Q: What does GGA-PBEsol give for interstitial H at the Σ9 (221)[1-10] symmetric tilt grain boundary in CsCl-type RuAl (one solute atom per 0.80 nm²) (remark: not checked against measurements)?
A: The segregation energy of the most favorable segregation site, with respect to an interstitial site in bulk RuAl (negative for binding) is -0.43 eV.